BaNbAs (space group P4/nmm), neutral As vacancy, 48-atom cell
functional: GGA-PBEsol
density of states within about 0.4 eV of the Fermi level: 0.550 states/eV per atom

InGaTe2 (space group P-3m1), sheet, 2 layers
functional: HISS
ionization energy: 5.63 eV

Hf2CoNi3Si4 (space group P-4m2)
functional: HSE
remark: doubtful: it includes the strain energy of another functional's geometry
formation energy: -0.78 eV/atom

HfNi6Zr3 (space group Cm)
functional: r²SCAN
mean distance from Zr to its 15 nearest neighbours: 2.972 Å
mean distance from Hf to its 15 nearest neighbours: 2.960 Å

Hf2Ni4ZnGa (space group P-3m1)
functional: GGA-PBEsol
remark: without LO-TO splitting
highest zone-center phonon frequency: 263 cm-1

V2Mo2Ge3Si5 (space group Amm2), Hf substituting for V (next to 3 Ge and 7 Si), 1 in 6
functional: LDA
density of states within about 0.4 eV of the Fermi level: 0.347 states/eV per atom

Nb2MoGa2 (space group P4/mbm)
functional: HISS
calculated band gap: 0.00 eV

AgAl2Ni3 (space group P4/mmm)
functional: GGA-PBEsol
bulk modulus: 166 GPa

MgSbZr (1 0 0) (space group P4/nmm), 10.8-Å-thick slab
functional: SOGGA
work function: 3.89 eV

Cl2PtS (space group P-1)
functional: r2SCAN+rVV10
remark: doubtful: two programs disagree under rev-vdW-DF2
lattice constant a: 4.012 Å

In2Mg7 (space group P-31m), neutral H_i center, 27-atom host supercell
functional: GGA-PBEsol
density of states within about 0.4 eV of the Fermi level: 0.393 states/eV per atom

MgCd2ZnO4 (space group P2/m), neutral Cd-on-Zn antisite, 32-atom cell, from the pure elements
functional: r²SCAN
formation energy: 0.79 eV